According to RPBE//rev-vdW-DF2, the reaction CH3CH2I* → C2H5* + I* on Ni(111) (remark: not checked against measurements) has a reaction energy at infinite separation of the adsorbed species of -0.80 eV. At the harmonic transition-state theory on RPBE//rev-vdW-DF2 level, the reaction TaBr* → Ta* + Br* on N-terminated ε-TaN(10-11) shows a base-10 logarithm of the forward reaction rate constant in s⁻¹ at 200 °C of 4.3, a base-10 logarithm of the forward reaction rate constant in s⁻¹ at 300 °C of 5.7, a base-10 logarithm of the forward reaction rate constant in s⁻¹ at 400 °C of 6.7 and a log10 of the reverse rate coefficient in s⁻¹ per surface site at 300 °C, for unit coverages of the reacting species of 11.8. At the r²SCAN+rVV10 level, a stack of α-In2Se3 (fourfold side up), α-In2Se3 (fourfold side down) and α-In2Se3 (fourfold side down) (bottom to top) in AcBbA CbBaC AbBcA stacking (sites lettered from the bottom, anions in capitals) (remark: not checked against measurements; rough, as the gap is nearly or fully closed) shows a vacuum-aligned VBM (top-side vacuum, at fractional distance 0.30 from Γ to M) of -6.705 eV, a layer 1 character of the valence-band maximum (bottom layer = 1) of 0.00 %, a layer 2 character of the valence-band maximum (bottom layer = 1) of 0.00 %, a layer 3 character of the valence-band maximum (bottom layer = 1) of 100 %, a Γ-point CB edge position vs. top vacuum level of -6.695 eV and a proportion of the conduction-band-edge state localised in layer 1 from the bottom of 43 %. According to optB88-vdW//rev-vdW-DF2, the reaction Rh(Me-amd)(CO)2* → Rh(CH3NC(CH2)NCH3)(CO)2* + H* on Si-terminated MnP-type RhSi(011) (axes b < a < c) (Me-amd: N,N'-dimethylacetamidinate) (remark: the same calculation in rev-vdW-DF2 missed its lab check) has an energy barrier for the surface reaction from the adsorbed initial state of 1.14 eV and an E_a,app (from the gas-phase reactant) of -2.47 eV. At the transition-state theory on r²SCAN+rVV10 level, trichloro(cyclopentadienyl)hafnium adsorbed on Si(100)-(2×1), with one H on each dimer atom (1.18 nm² cell, gas at 10 Pa) (remark: not checked against measurements) shows a log10(θ) at adsorption-desorption equilibrium for the intact molecule, 250 °C, reactions ignored of -9.9. At the r²SCAN ΔSCF on r²SCAN+rVV10 geometries level, a Pt atom (bonded to 8 C) of intact adsorbed Pt(MeCp)Me3 on Si-terminated bare CoSi2(111) surface (outermost trilayer Si-Co-Si) (coverage 0.91 per nm²) (remark: not checked against measurements; a charge-transfer final state, so the main line may lie higher; less sure for a transition metal in a compound) shows a core-level Pt 4f7/2 binding-energy shift (relative to Pt bonded to 8 C in gaseous Pt(MeCp)Me3, after adding the adsorbate-free surface's work function) of -0.11 eV and a final-state (screening) part of the Pt 4f7/2 shift (relative to Pt bonded to 8 C in gaseous Pt(MeCp)Me3, after adding the adsorbate-free surface's work function) of -2.10 eV. At the PBE0-D3(BJ)//ωB97X-D3(BJ) level, the gas-phase dissociation SnMe3(OCH2CF3) → SnMe3 + OCH2CF3 (remark: not checked against measurements) shows a BDE at 0 K of 3.56 eV. At the harmonic transition-state theory on rev-vdW-DF2 level, *HN(CH3)2 → *N(CH3)2 + *H over Ru(0001) (remark: this method missed its lab check on barriers) shows a base-10 logarithm of the forward reaction rate constant in s⁻¹ at 200 °C of 4.2, a base-10 logarithm of the forward reaction rate constant in s⁻¹ at 300 °C of 5.8, a base-10 logarithm of the forward reaction rate constant in s⁻¹ at 400 °C of 7.0, a log10 of the reverse rate coefficient in s⁻¹ per surface site at 300 °C, for unit coverages of the reacting species of 2.7 and a log10 of the reaction probability per gas-surface collision at 300 °C of -0.1. At the PBEsol on r²SCAN+rVV10 geometries level, a free-standing (001)-oriented anatase TiO2 film (I41/amd, 6 cation layers thick) (at +2% biaxial strain, bare) (remark: not checked against measurements) shows a γ_surf (mean of both faces, relative to the equally strained crystal) of 1.14 J m⁻² and an unsigned vacuum potential jump ΔV_vac between opposite faces of 0.00 eV. According to PBEsol on HSE06 geometries, a nitrogen substitutional on arsenic adjacent to a gallium vacancy in zinc-blende GaAs [F-43m] (charge -2, spin 1/2, about C1 symmetry, nucleus: Ga with 4 As at 2.46 to 2.50 Å, 2.47 Å from the atom with the most spin) (remark: the isotropic part lacks core polarization) has an isotropic hf interaction constant a of ⁶⁹Ga of 37.1 MHz and an axial hyperfine coupling constant b of ⁶⁹Ga (with A∥ = a + 2b) of 8.22 MHz. At the r²SCAN+rVV10 level, the reaction Hf(NMe2)4 → Hf(NMe2)3* + NMe2* (Hf(NMe2)4 = tetrakis(dimethylamido)hafnium) at a full inhibitor layer of methanethiol (bound by MeSH → CH3S* + ½ H2; 8.1 per nm²), less one molecule per cell, on pristine W(110) (1.48 nm² cell) (remark: an unconfirmed saddle; the inhibitors move aside, over an unknown barrier; the reference layer relaxed to a lower form) shows a Bader partial charge on the reacting W atom in the transition-state structure of 0.37 e, a Bader partial charge on the reacting Hf atom in the transition-state structure of 2.38 e and a Bader partial charge on the reacting N atom in the transition-state structure of -1.15 e. According to rev-vdW-DF2//r²SCAN+rVV10, the reaction O-H* + MoCl5 → O-MoCl4* + HCl at a full inhibitor layer of CF3C2H4SH (bound by CF3C2H4SH + OH* → C3H4SF3* + H2O; 2.7 per nm²) on amorphous Al2O3 with 7.2 OH per nm² (1.11 nm² cell) (remark: not checked against measurements; an unconfirmed saddle; one patch of a glass that a learned potential made; other bonds change too; the slab has a lower form) has an E_TS − E(separated reactants) of 0.24 eV, an activation barrier from the adsorbed state of 1.92 eV and a transition-state energy difference between the inhibited and uninhibited surfaces (inhibited − uninhibited, each at its best site) of 1.26 eV.